Task: estimate the HSE06+D3(BJ) result for the (111) surface of antifluorite magnesium germanide (11.0 Å thick layer).
Answer: calculated E_g 0.95 eV
In the lab, bulk Mg2Ge (antifluorite, Fm-3m) shows a band gap of 0.54 eV (298 K).

Q: What does PBE0 give for ordered Ga0.5In1.5O3 (space group R3)?
A: The calculated E_g is 3.71 eV.

Task: estimate the PBE0@PBE result for β-silicon nitride.
Answer: calculated E_g 6.49 eV
Measurements on Si3N4 (amorphous) find a band gap of 5.0 eV (stoichiometric).

Q: What does HSEsol give for the (11-20) surface of ordered Sn0.25Si0.75 (space group P3m1) (hydrogen-terminated film, 4.0 Å thick)?
A: The calculated E_g is 3.44 eV.

Q: What does HSE06@PBE give for an atomically thin sheet of ordered MoS0.5Se1.5 (space group P2_1/m) (1 monolayer)?
A: The calculated E_g is 2.13 eV.

Task: estimate the DFT-PBE result for SnGeSi4 (space group C222_1).
Answer: calculated E_g 0.43 eV

Q: What does r²SCAN+rVV10 give for an atomically thin sheet of BiSnSbTe4 (space group R3m) (1 monolayer)?
A: The calculated E_g is 0.89 eV.

Q: What does DFT-HSE06 give for the (11-20) surface of ordered Sc0.5Al0.5N (space group P-6m2) (5.2 Å thick layer)?
A: The calculated E_g is 2.00 eV.